First-principles data

Al₅PAs₂Sb₂ [Cm], Sn-on-Sb substitution (SnSb) (site 1 of 2), on 1 of 6 sublattice sites; HSE06 (remark: doubtful); M_tot per cell: 0.000 Bohr magnetons; maximum site-projected spin moment: 0.000 Bohr magnetons
Zr₂HfN₃ [P-3m1], neutral N self-interstitial (Nᵢ), vs. pure elements, 24 atoms/cell; GGA-PBEsol; energy of formation: 2.9 eV
TiO2 [P3221]; GGA-PBE; static εr: 8 [experimental value: TiO2 (rutile, P42/mnm): static permittivity = 173 (single crystal, along the principal crystal axis)]
cubic rubidium trifluorozincate, Cd-on-Zn substitution (CdZn), on 1 of 8 sublattice sites; PW91; substitution energy E_sub: 0.8 eV
(10-10) wurtzite carborundum surface, film thickness: 8.0 Å, termination: H; GGA-PBEsol; slab thickness between the outermost non-H nuclei: 6.171 Å; d_min (non-H atoms only): 1.873 Å
(110) Hg₂K surface [Imma], t_film = 10.8 Å; r²SCAN+D3(BJ) (remark: doubtful); N(E) within ~0.2 eV of EF: 0.475 states/eV per atom
CdHgSSe [R3m], Te substituting for Se, 1 in 7; HSE03; theoretical largest energy gap near the Fermi level: 0.530 eV; theoretical gap between the highest occupied and lowest unoccupied levels: 0.530 eV
Al₅ScN₆ [R32], C-on-N substitution (CN) (site 2 of 3), doped with 16.7% carbon; GGA-PBE; lattice parameter a: 5.903 Å; cell parameter along the c axis: 12.91 Å; ⟨d⟩ from the doped site to its 5 NNs: 2.085 Å; ΔV/V (per-atom volumes): 2.830 %
(001) rock salt hafnium(III) nitride surface, t_film = 20.4 Å; GGA-PBE; N(E) within ~0.2 eV of EF: 0.325 states/eV per atom
Ge2Si [P3m1], As substituting for Si (site 3 of 4), 1 in 12; GGA-PBEsol; theoretical gap between the highest occupied and lowest unoccupied levels: 0.000 eV
CrCsS₂ [R-3m], P-on-S substitution (PS), on 1 of 14 sublattice sites; r²SCAN+rVV10; M_tot per cell: 20 Bohr magnetons; maximum site-projected spin moment: 2.879 Bohr magnetons
romarchite (tin(II) oxide), P-on-O substitution (PO), on 1 of 16 sublattice sites; r²SCAN+D3(BJ); N(E) within ~0.4 eV of EF: 0.097 states/eV per atom
LaTeCl [Pnma], Br-on-Te substitution (BrTe), doped with 25% bromine; LAK; theoretical largest energy gap near the Fermi level: 1.487 eV; theoretical gap between the highest occupied and lowest unoccupied levels: 0.000 eV
osmium(IV) oxide [P4₂/mnm]; GGA-PBEsol; lattice parameter a: 4.471 Å; cell parameter along the c axis: 3.193 Å [experimental value: a = 4.52, c = 3.2 Å (C4 (rutile) type)]
In2GaAlP4 [Cm], under -2% of biaxial strain in the (001) plane (on the ordered crystal's own axes); GGA-PBEsol; lattice parameter a: 13.00 Å; cell parameter along the b axis: 3.918 Å; cell parameter along the c axis: 7.045 Å
SnSi4 [C2/m]; r²SCAN; theoretical largest energy gap near the Fermi level: 0.366 eV
LiMg4B3N6 [Im-3m]; r²SCAN; density: 2.520 g/cm3; mean nearest-neighbor separation: 1.663 Å; lattice parameter a: 6.625 Å; average nearest-neighbor distance around Mg (CN = 6): 2.367 Å
FeB-type titanium monosilicide [Pnma], neutral Ti-site vacancy (VTi), 32-atom supercell, Ti-rich conditions; PET-OMAD-S (machine-learned potential); energy of formation: 3.2 eV
hexagonal FeGe [P6/mmm], (10-10) surface, 15.6 Å film; GGA-PBEsol; net magnetic moment μ: 0.7 μ_B/atom
GeSi₂N₄ [P2₁/m], Bi-on-Si substitution (BiSi) (site 1 of 2), on 1 of 8 sublattice sites; GGA-PBEsol; lattice parameter a: 7.844 Å; cell parameter along the b axis: 3.043 Å; cell parameter along the c axis: 7.791 Å; ⟨d⟩ from the doped site to its 4 NNs: 2.111 Å; ΔV/V (per-atom volumes): 5.635 %
GeSi₄C₄Sn [Cm]; GGA-PBEsol; lattice parameter a: 5.648 Å; cell parameter along the b axis: 3.261 Å; cell parameter along the c axis: 14.26 Å
PtAu [R-3m], neutral Pt vacancy, 32-atom cell; r²SCAN; N(E) within ~0.4 eV of EF: 0.616 states/eV per atom
SnMg₄SiO₈ [F-43m]; GGA-PBE; average electron effective mass: 0.31 m₀
HfSSe [P3m1], 2D form, 5 ML; LDA (remark: doubtful); conduction band minimum below the vacuum level: 5.3 eV